First-principles data

DFT-r2SCAN gives Al<sub>4</sub>Ag<sub>4</sub>Mg<sub>5</sub> in I4/m a mean Bader charge (Mg) of 1.50 e, a mean Bader charge (Ag) of -2.35 e and a mean Bader charge (Al) of 0.48 e.

r²SCAN+U predicts that titanium(III) metaphosphate (TiP<sub>3</sub>O<sub>9</sub>) in Cc has a mean Bader charge (Ti) of 2.21 e, a mean Bader charge (P) of 3.91 e and a mean Bader charge (O) of -1.55 e.

DFT-r2SCAN gives Li2Mg2(SO4)3 in Pbcn a mean Bader charge (Li) of 0.91 e, a mean Bader charge (Mg) of 1.80 e, a mean Bader charge (S) of 4.15 e and a mean Bader charge (O) of -1.49 e.

DFT-r2SCAN gives cadmium pyrovanadate (Cd<sub>2</sub>V<sub>2</sub>O<sub>7</sub>) in P-1 a mean Bader charge (Cd) of 1.44 e, a mean Bader charge (V) of 2.28 e and a mean Bader charge (O) of -1.06 e.